First-principles data

According to r2SCAN+D3(BJ), monoclinic Hf₂NbS₅Te (Cm, No. 8) has an atomic volume of 23 Å3/atom.